Computed values

the reaction Ru(EtCp)(dmpd)* → Ru(CH3C(CH2)CHC(CH2)CH2)(EtCp)* + H* on Ru(10-15) precovered with 5.9 NH per nm² (1.69 nm² cell, dmpd: 2,4-dimethylpentadienyl) was studied in rev-vdW-DF2 (remark: the barrier may be far too high, as the path may not begin at the reactant's lowest pose; the layer rearranges into a higher form than its reference, and a lower one may exist; the search may have missed a lower arrangement of the layer), where its transition-state C–H bond length for the bond being broken equals 1.54 Å, its magnitude of the imaginary frequency at the transition state in the rigid-slab approximation equals 862 cm⁻¹, its transition-state net Bader charge of the adsorbate equals -0.48 e and its ZPE correction to Ea,fwd equals -0.20 eV.
(CH3)2NNH2* → CH3N(CH2)NH2* + H* on Cp-precovered Ir(111) (1.9 Cp/nm²) (1.61 nm² cell) was studied in rev-vdW-DF2 (remark: the layer has a lower arrangement that the search missed), where its transition-state C–H bond length for the bond being broken equals 1.50 Å, its magnitude of the imaginary frequency at the transition state in the rigid-slab approximation equals 824 cm⁻¹, its transition-state net Bader charge of the adsorbate equals 0.23 e and its ZPE correction to Ea,fwd equals -0.15 eV.